DFT results

amorphous oxide with a metal composition of In:Ga:Zn = 10:1:1, O atom (bonded to 4 In; 2.74 Å from the defect) at an O vacancy (charge 0; the missing O was bonded to 4 In; nearest metals In at 1.4 Å, In at 2.1 Å, In at 2.2 Å, In at 2.5 Å and In at 3.8 Å) by HSE06 on r2SCAN geometries (remark: such values missed their lab check; a learned potential made the glass; it may ionize in a larger cell) -> ¹⁷O quadrupole coupling constant (C_Q) 1.06 MHz